r2SCAN predicts that orthorhombic CaZnO2 (space group Pna21, orthorhombic) (at a temperature of 300 K) has a cubic anharmonic force as a percentage of the harmonic force at classical thermal displacements of 22, a % of heat-carrying phonon scattering from 4ph processes of 10 and a percentage of lattice thermal conductivity from wave-like tunnelling of 7.
HSE06 predicts that AgGa(SO4)2 (space group C2/m) has a high-frequency dielectric constant of 2.73, a refractive index n of 1.65, a Δn of 0.031, a reflectivity below the band gap of 0.061 and an αe of 12.9 Å³ per formula unit.